With DFT-HSE06, we obtain for iridium on the aluminum site in aluminum nitride (AlN) (net spin moment: 3 μB for charge -1, 2 μB for charge -2) an ε(2−/1−) − Ev of 4.30 eV and an Ec − ε(2−/1−) of 1.30 eV.
With DFT-HSE06, we obtain for Co_Mo+V_Se defect complex in free-standing 2H-MoSe2 single layer (remark: such values missed their lab check) an ε(0/1+) − Ev of 0.30 eV, an Ec − ε(0/1+) of 1.68 eV, a (+1/0) transition level referenced to vacuum of -5.42 eV, an ε(1−/0) − Ev of 1.30 eV, an Ec − ε(1−/0) of 0.68 eV and a (0/-1) transition level referenced to vacuum of -4.42 eV.
Calculations on interstitial F in rhombohedral LaAlO3 [R-3c] with r2SCAN with HSE06 band edges (remark: r2SCAN misplaces the host's 4f levels; a lower state may be missing; the host's gap may be too narrow; the carriers probably lie mostly on the host's atoms) yield an ε(1−/1+) − Ev of 2.46 eV and an Ec − ε(1−/1+) of 2.86 eV.
Calculations on rhenium on the beryllium site in wurtzite beryllium oxide with r2SCAN with HSE06 band edges (remark: spin-orbit coupling matters here, and is left out; less sure for a partly filled d or f shell; an unsure finite-size correction; a charge may not be stable; the host's gap may be too narrow) yield an ε(3−/2−) − Ev of 7.83 eV, an Ec − ε(3−/2−) of 1.73 eV, an ε(4−/3−) − Ev of 8.75 eV, an Ec − ε(4−/3−) of 0.82 eV, an ε(5−/4−) − Ev of 8.94 eV and an Ec − ε(5−/4−) of 0.63 eV.